Calculated properties

Gd2V2O7 (space group P-1) | r²SCAN+U | density: 6.14 g/cm³